First-principles data

zinc-blende GaAs [F-43m], Ga on As's site next to Si on As's site, charge +1, spin 1, about Cs symmetry, nucleus: As with 4 Ga at 2.43 to 2.47 Å, 4.03 Å from the atom with the most spin, mean of 2 alike | DD-PBE0 on HSE06 geometries (remark: the ground state is unsure) | arsenic-75 quadrupolar coupling constant CQ: 17.8 MHz | N↑ − N↓ in the atom's Voronoi cell: 0.052 electrons
4H-carborundum, Be_Si–As_Si pair, 4H polytype, charge 0, spin 1/2, on the hexagonal site of Si and the quasi-cubic site of Si, about C1 symmetry, nucleus: As with 4 C at 1.89 to 1.94 Å, part of the defect, 4.51 Å from the atom with the most spin | r2SCAN on HSE06 geometries | arsenic-75 quadrupolar coupling constant CQ: -42.4 MHz | N↑ − N↓ in the atom's Voronoi cell: 0.002 electrons